r2SCAN run on V2AlC (P63/mmc), interstitial Cl, most stable site, Cl next to 3 Al and 2 V finished: shortest chlorine-aluminum distance = 2.22 angstrom, shortest chlorine-vanadium distance = 2.24 angstrom, Cl offset from the nearest ideal Al position = 1.67 angstrom